ring fragment cyclo[CCHCHCHCH] adsorbed on the Al-terminated Ni₂Al₃(10-11) facet
functional: optB88-vdW//rev-vdW-DF2
remark: the same calculation in rev-vdW-DF2 missed its lab check
ΔEf [CH₄(g)/H₂(g) reference]: 4.68 eV

transition state of the gas-phase silylation Cu(dmap)2 + SiH2Cl2 → Cu(SiHCl2)(dmap) + Hdmap, doublet path, step 2 of 2; Hdmap: 1-dimethylamino-2-propanol, dmap: 1-dimethylamino-2-propoxide
functional: ωB97X-D3(BJ)
H–O separation for the bond created by the reaction: 1.02 Å
Mayer bond order for the hydrogen–oxygen bond established in the course of the reaction: 0.75

hydroxylated alpha-phase Al₂O₃ (0001) with 15.3 × 10¹⁴ bridging OH groups per cm², surface O atom (bonded to 2 Al, and to V of the adsorbate; accepting an H bond from O; 0.1 Å above the adsorbate-free surface's top heavy atom) beside the adsorbed product of the step O-H* + VO(OiPr)3 → O-VO(OiPr)2* + iPrOH, surface concentration Γ = 0.73 nm⁻²
functional: r2SCAN+rVV10
remark: the product may have lower forms
minimum bond distance r_min(O–Al): 1.87 Å
longest O–Al bond length: 2.07 Å
length of the O-V bond to the adsorbed species: 1.74 Å
H···acceptor distance of the hydrogen bond accepted from O: 2.25 Å

the aqueous half-reaction [TiOF(H2O)4]⁺ + e⁻ ⇌ [TiF(OH)2(H2O)3]
functional: r2SCAN-D4/SMD//B3LYP-D4 with 12 explicit outer waters
remark: the method's mean absolute error on like measurements is 0.30 V
standard potential E° vs. SHE: -0.83 V

m-ZrO₂, As dopant on a Zr site, total spin moment of 1 μB in the 0 charge state and 0 μB in the -1 charge state
functional: HSE06 hybrid DFT
remark: one charge is never the lowest (negative U); such barriers missed their lab check, and real ones can be far lower
classical e⁻ capture barrier (CCD curve crossing, q_initial = 0): 0.85 eV
Marcus activation energy for electron capture by the defect in charge state 0: 1.17 eV

the aqueous equilibrium [Ru(H2PO4)2(H2O)4]⁺ ⇌ [Ru(H2PO4)2(OH)(H2O)3] + H⁺, ligand, in any protonation state: phosphate
functional: ωB97M-V/SMD//B3LYP-D4 with no outer waters and a literature proton hydration energy
remark: this method missed its lab check; the method's mean absolute error on like measurements is 4.1 log units
acidity constant pK_a at 25 °C: -0.5
standard Gibbs free energy of reaction at 25 °C: -2.6 kJ mol⁻¹

Ir(111) (clean), band of the Mo-Cl stretch of Cl bonded to Mo (one mode per cell) at the reacting site before the step MoO2Cl* → MoO2* + Cl* (earlier: MoO2Cl2 dissociates at its bond to Cl), cell covering 1.0 square nanometres
functional: rev-vdW-DF2
remark: such values missed their lab check in r2SCAN+rVV10
harmonic wavenumber: 411 1/cm

the first intermediate in the aqueous cleavage of the Si-Si bond of SiHF-Si on an edge of a ten-atom cage cut from silicon and capped with H, as on a (100) face (a cluster model of silicon) by HF2⁻ with NH4⁺, 3 further explicit waters, etchant at 1 mol/L, its parts already together, associative path; at this point: adduct
functional: B3LYP-D4/C-PCM
Si-Si bond distance (bond to the leaving group): 2.358 Å

a single Zn adatom at a B step (with a triangular microfacet) of Zn(0001)
functional: transition-state theory on r2SCAN+rVV10
remark: this method missed its lab check on barriers; the prefactor is assumed, and may be tenfold off; only a scale, as the barrier is under 3 kT
exchange rate per path for step descent at 25 °C: 9.7e+10 s⁻¹
exchange rate per path for step descent at 100 °C: 1.5e+11 s⁻¹
exchange rate per path for step descent at 250 °C: 2.3e+11 s⁻¹
exchange rate per path for step descent at 400 °C: 3e+11 s⁻¹

unmodified cobalt (0001), ordered monolayer of the carboxylic acid C12H25NO2 (R-COOH → RCOO* + ½ H2, R = 11-aminoundecyl), molecules packed at 4.76 per nm², 1 to a cell
functional: r2SCAN+rVV10 on rev-vdW-DF2 geometries
remark: this kind of calculation missed its lab check; such changes were mostly too negative
work function change upon coating: -2.54 eV

amorphous In-Ga-O with In:Ga = 1:5, O atom (neighbours Ga at 1.86 Å (which has 4 O), Ga at 1.92 Å (5 O), In at 2.03 Å (5 O); 2.39 Å from the defect) at interstitial H (charge -1; as H on metal; nearest metals Ga at 1.6 Å, Ga at 2.1 Å, In at 2.9 Å, Ga at 3.0 Å and Ga at 3.0 Å)
functional: HSE06 ΔSCF on r2SCAN geometries
remark: not checked against measurements; a learned potential made the glass; usually not the lowest form at this charge; without the cell's charged background, about 0.2 eV higher per unit of positive charge
O 1s BE shift vs. mean O BE of the defect-free film: -0.45 eV

bare β-Ga2O3(010), ordered monolayer of the sulfonic acid C12H26O3S (R-SO3H → RSO3* + H*, R = dodecyl, H* on a surface anion)
functional: optB88-vdW on rev-vdW-DF2 geometries
remark: not checked against measurements; the uncoated surface has a lower, rebuilt form; a small difference, which magnifies errors
incremental reaction energy per added molecule (1.46 → 2.91 nm⁻², negative if exothermic): -3.9 eV
incremental reaction energy per added molecule (2.91 → 4.37 nm⁻², negative if exothermic): -3.9 eV

hexagonal BN, C-Al pair (C_B–Al_B), at the measured lattice, charge 0, spin 1/2, about C1 symmetry, nucleus: B with 3 N at 1.45 Å, 2.48 Å from the atom with the most spin
functional: r2SCAN on HSE06 geometries
remark: in a test radical the isotropic part was over 25% off the all-electron value
isotropic component of the boron-11 hyperfine interaction: 3.58 MHz
¹¹B anisotropic hyperfine constant b (A∥ = a + 2b): 1.61 MHz

interstitial O near the interface of amorphous HfO2 on amorphous SiO2, 4.0 Å into the amorphous SiO2 from interface 1, bonded to 2 O at charge +2, bonded to 3 Hf at charge -2
functional: HSE06 hybrid DFT
remark: one site in one model; its depth differs with its charge; this method missed its lab check; includes rebonding
Franck–Condon (vertical) transition level from charge +2 to +1, above Ev of a-HfO₂: 5.10 eV
Franck-Condon relaxation energy in charge state +1 after the vertical transition from +2: 4.28 eV
mass-weighted distortion ΔQ (+2/+1): 10.9 amu^½ Å

tetragonal ordered Mg₀.₅Zn₀.₅Se in P-4m2, interstitial P atom, chemically ordered alloy, elemental reservoirs (Δμi = 0 for all species)
functional: HSE06 hybrid DFT
remark: a lower state may be missing; not checked against measurements
ΔHf (EF = E_VBM + Eg/2): 2.95 eV
q minimizing the formation energy E_f(q) at EF = Eg/2 above the VBM: 1 e
formation energy at the VBM for charge state +1: 1.48 eV
formation energy at the VBM for charge state 0: 3.02 eV
formation energy at the VBM for charge state -1: 4.71 eV

rutile SnO₂, Au dopant on a Sn site, total spin moment of 1 μB in the 0 charge state and 2 μB in the -1 charge state
functional: r2SCAN + one-dimensional multiphonon theory with HSE06 coupling
remark: the spin is unsure; one charge would lose its carrier to a band; from an extrapolated curve; other routes probably dominate; depends on where the coupling is taken; such values missed their lab check badly, and real capture can be far faster
direct MPE hole capture cross section at 300 K (initial charge -1): 2.2e-21 cm²

substitutional Sb on the Ti site 4.2 Å below the Si-terminated C49-TiSi₂(021) surface, a shortest, c intermediate, b longest axis
functional: rev-vdW-DF2
remark: this method missed its lab check on pure metals; the real surface would probably be partly covered by its own adatoms
reaction energy of Sb-for-Ti substitution by SbH₃ gas, with 3/2 H₂(g) and solid Ti as by-products: 4.31 eV

AlN, Zr-Zr pair (Zr_Al–Zr_Al), charge -1, spin 1/2, about Cs symmetry, nucleus: Zr with 5 N at 2.11 to 2.62 Å, part of the defect and with the most spin
functional: HSE06 hybrid DFT
remark: hardly checked against measurements for such a metal; much of the isotropic part may be the PAW potential's error; the isotropic part is numerically unsure by about 3 MHz; the orbital term is left out, and may be large; the isotropic part lacks core polarization
⁹¹Zr hyperfine interaction tensor eigenvalue closest to zero: 6.03 MHz
A(⁹¹Zr) principal value (middle in magnitude): 7.60 MHz
A(⁹¹Zr) principal value (largest in magnitude): 33.6 MHz

SnF₄(001), reaction Sn(tfac)3* + F* → Sn vacancy + SnF(tfac)3(g) (tfac = trifluoroacetylacetonate) at a top Sn atom (originally bonded to 6 F), simulation cell with a 1.65 nm² cross-section parallel to the surface
functional: rev-vdW-DF2//r2SCAN+rVV10
remark: not checked against measurements; a state may be metastable; crowded by its periodic images
etch product desorption energy: 2.67 eV

reaction TiCl4(g) + 11/6 (CH3)2NNH2(g) → TiN(s) + 11/6 CH3NCH2(g) + 1/6 N2(g) + 4 HCl(g) + 1/2 NH3(g)
functional: optB88-vdW//rev-vdW-DF2
remark: this method missed its lab check, putting depositions too far uphill
electronic energy of reaction: 1.63 eV
Gibbs free energy change at 200 °C for gaseous reactants and products each at 1 bar: -1.38 eV
Gibbs free energy change at 300 °C for gaseous reactants and products each at 1 bar: -1.89 eV
Gibbs free energy change at 400 °C for gaseous reactants and products each at 1 bar: -2.40 eV

OH-terminated SiO₂(101) (α-cristobalite, single silanols, 4.9 OH nm⁻²), etch step (*CH2)SiF3 + HCl(g) → *CH3 + SiClF3(g) (HCl breaking the last Si-C back bond), computational cell spanning 1.63 nm² in the surface plane
functional: HSE06-D3(BJ)//r2SCAN+rVV10 with a CCSD(T) cluster correction
remark: not checked against measurements
adsorption energy E_ads before reaction (negative = exothermic): -0.45 eV
reaction energy from separated reactants to separated products: -0.48 eV
reaction energy from separated reactants to adsorbed products: -0.70 eV
desorption energy of the gas-phase product: 0.22 eV

BCl3 adsorbed on amorphous Si3N4 with 4.3 F and 4.3 NH per nm², coverage 0.86 per nm², intact
functional: RPBE-D3//r2SCAN+rVV10
remark: not checked against measurements; one small patch, and a learned potential made the glass; the surface is metastable, as it has a lower form
adsorption energy, negative when adsorption is favourable: -0.88 eV

non-crystalline In–Ga–Zn oxide with [In]:[Ga]:[Zn] = 1:4:1, In atom (bonded to 6 O; to 5 O without the defect; 3.04 Å from the defect) at an O vacancy (charge +2; the missing O was bonded to 2 Ga and 1 Zn; nearest metals Zn at 2.0 Å, Ga at 2.3 Å, Ga at 2.6 Å, In at 3.0 Å and Ga at 3.7 Å)
functional: r2SCAN meta-GGA
remark: such values missed their lab check, which had only other elements; a learned potential made the glass; includes a lasting rearrangement of the glass
¹¹⁵In quadrupolar coupling constant C_Q: -345 MHz
EFG tensor asymmetry: 0.46

amorphous Ga-Zn-O with Ga:Zn = 5:1, O atom (bonded to 3 Ga; 3.53 Å from the defect) at interstitial H (charge -1; as a hydroxyl; nearest metals Ga at 2.4 Å, Ga at 2.6 Å, Zn at 2.7 Å, Ga at 3.0 Å and Ga at 3.2 Å)
functional: r2SCAN meta-GGA
remark: not checked against measurements; a learned potential made the glass; metals trap two of the electrons; includes a lasting rearrangement of the glass; without the cell's charged background, about 0.2 eV higher per unit of positive charge; with the core hole its sign may differ
initial-state O 1s core-level binding energy shift relative to the O average in the defect-free film: -0.32 eV
defect-induced initial-state shift in the O 1s binding energy of the same atom: -0.51 eV